First-principles data

When a cerium atom occupying a titanium lattice site in rhombohedral BTO is calculated with r²SCAN, the distance from the Ce atom to its nearest neighbour, O (charge 0) is 2.17 Å and the displacement of the Ce atom from the lattice site (charge 0) is 0.15 Å.